Computed values

crystal  system  theory  remark  H binding energy at fixed charge state q = +3 (free-atom reference, positive = bound) [eV]  Eb(H) at EF = EV of a-InGaZnO4 (vs. free H atom, Eb > 0 means bound) [eV]  dissociation energy for release of a free H atom, EF at midgap of a-InGaZnO4 [eV]  energy required to remove the H atom to a free atom, with the Fermi level at the CBM of amorphous InGaZnO4 [eV]
W on Ga's site with added H near the interface of amorphous SiO2 on amorphous InGaZnO4 (model 2)  1.8 Å into the amorphous InGaZnO4 from interface 1  HSE06  one site in one model; includes a wider rearrangement of the stack; an unsure charge correction; the passivant doesn't stay bonded at the defect; not checked against measurements  1.84  5.07  3.76  2.45